First-principles data

4H-SiC, Taᵢ center, N↑ − N↓ equivalent to 1 μB at q = 0 and 0 μB at q = -1
functional: DFT-r2SCAN
mass-weighted displacement ΔQ between charge states 0 and -1: 0.97 amu^½ Å
maximum atomic displacement between charge states 0 and -1: 0.08 Å

β-Si₃N₄ [P6₃/m, No. 176], (Ge(Si)–V(N)) defect complex, N site with 3 Si ligands, mean bond length 1.74 Å, net spin moment 0 μB when the charge is +1 and 1 μB when it is 0, metastable geometry at charge 0
functional: DD-r²SCAN
mass-weighted displacement ΔQ between charge states +1 and 0: 2.00 amu^½ Å
maximum atomic displacement between charge states +1 and 0: 0.15 Å

wurtzite GaN [P63mc], W on Ga's site, net spin 0 μB at charge +3 and 1 μB at charge +2
functional: DFT-r2SCAN
mass-weighted displacement ΔQ between charge states +3 and +2: 1.36 amu^½ Å
maximum atomic displacement between charge states +3 and +2: 0.08 Å

Si, (Sn(Si)–Hᵢ) defect complex, N↑ − N↓ equivalent to 1 μB at q = 0 and 0 μB at q = -1
functional: DFT-HSE06
remark: one charge is never the lowest (negative U)
mass-weighted displacement ΔQ between charge states 0 and -1: 1.63 amu^½ Å
maximum atomic displacement between charge states 0 and -1: 0.12 Å

CuAu-I ordered InGaAs2 [P-4m2], vacancy of In, net spin 2 μB at charge -1 and 1 μB at charge -2
functional: DD-r²SCAN
mass-weighted displacement ΔQ between charge states -1 and -2: 3.14 amu^½ Å
maximum atomic displacement between charge states -1 and -2: 0.10 Å

monoclinic HfO2 [P21/c], Rh on Hf's site, net spin 2 μB at charge +1 and 1 μB at charge 0
functional: HISS
remark: the spin is unsure
mass-weighted displacement ΔQ between charge states +1 and 0: 2.84 amu^½ Å
maximum atomic displacement between charge states +1 and 0: 0.20 Å

an O vacancy near the interface of SiO2 on Si3N4, 1.5 Å into the amorphous SiO2 from interface 1, at a site bonded to 2 Si
functional: DFT-HSE06
remark: one site in one model; one charge is only metastable; includes a wider rearrangement of the stack; the carrier is trapped on other atoms nearby; this method missed its lab check; includes rebonding
mass-weighted displacement ΔQ between charge states +1 and 0: 17.0 amu^½ Å

N vacancy near the interface of Al₀.₅Ga₀.₅N strained in-plane to the GaN(0001) lattice, 1.0 Å into the Al₀.₅Ga₀.₅N from interface 1, the Ga-face (0001) of GaN against Al₀.₅Ga₀.₅N, site bonded to 1 Al + 3 Ga
functional: DFT-HSE06
remark: one site in one model; this method missed its lab check
mass-weighted displacement ΔQ between charge states +3 and +1: 7.4 amu^½ Å

HfZrO4 [Pc], Cu on Hf's site, net spin 1 μB at charge -2 and 0 μB at charge -3
functional: DD-r²SCAN
mass-weighted displacement ΔQ between charge states -2 and -3: 3.96 amu^½ Å
maximum atomic displacement between charge states -2 and -3: 0.42 Å

zinc-blende SiGe, Re(Si) center, ordered-alloy cell, N↑ − N↓ equivalent to 2 μB with defect charge +1 and 1 μB with defect charge 0
functional: HISS
mass-weighted displacement ΔQ between charge states +1 and 0: 0.84 amu^½ Å
maximum atomic displacement between charge states +1 and 0: 0.04 Å

V_O near the nitrided SiO₂/polar-face 4H-SiC interface, 3.9 Å inside amorphous SiO₂ from interface 1 between nitrided SiO₂ and the (0001) Si face of 4H-SiC, 2-fold Si-coordinated site
functional: DFT-HSE06
remark: one site in one model; one charge is only metastable; this method missed its lab check; includes rebonding
mass-weighted displacement ΔQ between charge states +1 and 0: 7.3 amu^½ Å

β-Ga2O3 [C2/m], vacancy of O next to interstitial H, on the O site with 4 Ga neighbours at a mean 2.01 Å, net spin 0 μB at charge +3 and 1 μB at charge +2, in a metastable form at charge +2
functional: DFT-r2SCAN
remark: one charge is never the lowest (negative U); the pair isn't bound at some charges
mass-weighted displacement ΔQ between charge states +3 and +2: 3.03 amu^½ Å
maximum atomic displacement between charge states +3 and +2: 0.37 Å